Calculations on monoclinic K2SrPaSe4 in P2/m, #10 with r²SCAN+rVV10 yield an electron mass (along b) of 2.6 m_e, an electron mass (at 17° from [101]) of 14 m_e and an electron mass (at 14° from [10−1]) of 44 m_e.
Calculations on monoclinic Ni2Sb3Te in Pm, #6 with DFT-r2SCAN yield a states at the Fermi level per eV per atom of its element (Ni 3d) of 0.48, a states at the Fermi level per eV per atom of its element (Sb 5s) of 0.068, a states at the Fermi level per eV per atom of its element (Sb 5p) of 0.31, a states at the Fermi level per eV per atom of its element (Te 5s) of 0.039 and a states at the Fermi level per eV per atom of its element (Te 5p) of 0.31.
With DFT-r2SCAN, we obtain for monoclinic Cu3F8 in P2_1/c, #14 an effective density of valence states at 300 K of 1.8e+21 per cm³, a distance to the next valence band of its spin of 0.00 eV and a distance to the valence top of the other spin of 0.23 eV.
With DFT-r2SCAN, we obtain for tetragonal Sr2PdZn3Ga4 in P-4m2, #115 a field gradient Vzz (Sr) of 0.85 ×10²¹ V/m², a field gradient's asymmetry (Sr) of 0.54, a quadrupole coupling size (Sr) of 6.29 MHz, a highest NQR line (Sr) of 1.02 MHz, a field gradient Vzz (Pd) of 3.59 ×10²¹ V/m² and a field gradient's asymmetry (Pd) of 0.00.
Calculations on tetragonal HfV2Ga4 in I4/mmm, #139 with DFT-r2SCAN yield a states at the Fermi level per eV per atom of its element (Hf 5d) of 0.42, a states at the Fermi level per eV per atom of its element (V 3d) of 0.25, a states at the Fermi level per eV per atom of its element (Ga 4s) of 0.006 and a states at the Fermi level per eV per atom of its element (Ga 4p) of 0.048.
Calculations on monoclinic La3Zn4Sn2 in C2/m, #12 with DFT-r2SCAN yield a mean Bader basin volume (La) of 24.4 Å³, a mean Bader basin volume (Zn) of 21.8 Å³ and a mean Bader basin volume (Sn) of 34.0 Å³.
With DFT-r2SCAN, we obtain for MgNbIr2 in P4/mmm an interband ε2 (3 eV) of 17 and an interband ε2 (5 eV) of 13.
Calculations on tetragonal Li2Mg2RhPdZn2 in P-4m2, #115 with DFT-r2SCAN yield a permittivity at 633 nm (ε1) of -12 and a permittivity at 633 nm (ε2) of 9.3.